Simulation summary

Calculations on F on O's site next to interstitial F in alpha-quartz SiO2 (space group P3221) (charge -1, spin 1/2, about C1 symmetry, nucleus: O with 2 Si at 1.60 to 1.65 Å, 1.65 Å from the atom with the most spin) with r2SCAN on HSE06 geometries (remark: this charge is never the stable one) yield a quadrupole coupling eQVzz/h of ¹⁷O of -4.29 MHz and a net spin on the atom (in its Voronoi cell) of 0.097 electrons.

With r2SCAN on HSE06 geometries, we obtain for interstitial O next to interstitial O in α-Al2O3 (space group R-3c) (charge +1, spin 1/2, about C1 symmetry, nucleus: O with 1 O at 1.39 Å and 2 Al at 1.80 to 1.83 Å, part of the defect, 2.14 Å from the atom with the most spin) a quadrupole coupling eQVzz/h of ¹⁷O of -16.9 MHz and a net spin on the atom (in its Voronoi cell) of 0.068 electrons.

With PBEsol on HSE06 geometries, we obtain for Ta_Hf in monoclinic HfO2 (space group P21/c) (charge 0, spin 1/2, about C1 symmetry, nucleus: O with 1 Ta at 2.15 Å and 3 Hf at 2.15 to 2.24 Å, 2.15 Å from the atom with the most spin) (remark: the sign means little, as η is near 1) a quadrupole coupling eQVzz/h of ¹⁷O of 1.03 MHz.

Calculations on N_i in InGaZnO4 (space group P2/m) (Ga and Zn ordered in rows, charge +1, spin 1, about Cs symmetry, nucleus: O with 1 Ga at 1.93 Å and 3 In at 2.19 to 2.23 Å, 2.66 Å from the atom with the most spin) with r2SCAN on HSE06 geometries (remark: this charge is never the stable one) yield a quadrupole coupling eQVzz/h of ¹⁷O of 0.98 MHz and a net spin on the atom (in its Voronoi cell) of 0.039 electrons.

Calculations on N on O's site in monoclinic ZrO2 (space group P21/c) (charge 0, spin 1/2, on the O site with 3 Zr at a mean 2.09 Å, about C1 symmetry, nucleus: O with 3 Zr at 2.04 to 2.17 Å, 2.79 Å from the atom with the most spin) with PBEsol on HSE06 geometries (remark: this charge is never the stable one; the sign means little, as η is near 1) yield a quadrupole coupling eQVzz/h of ¹⁷O of -0.94 MHz.

Calculations on Al_Hf in ordered Hf0.5Zr0.5O2 (space group Pc) (polar orthorhombic phase, Hf and Zr in alternate (001) planes, charge +1, spin 1, about C1 symmetry, nucleus: O with 1 Hf at 2.02 Å, 1 Zr at 2.12 Å and 1 O at 2.26 Å, 2.78 Å from the atom with the most spin) with r2SCAN on HSE06 geometries (remark: a lower, rearranged state exists) yield a quadrupole coupling eQVzz/h of ¹⁷O of -9.28 MHz and a net spin on the atom (in its Voronoi cell) of 0.563 electrons.

Calculations on the (V_O + V_O) complex in α-quartz GeO2 (space group P3121) (charge +1, spin 1/2, about C1 symmetry, nucleus: O with 2 Ge at 1.73 to 1.77 Å, 3.55 Å from the atom with the most spin) with r2SCAN on HSE06 geometries (remark: this charge is never the stable one) yield a quadrupole coupling eQVzz/h of ¹⁷O of -7.61 MHz and a net spin on the atom (in its Voronoi cell) of 0.022 electrons.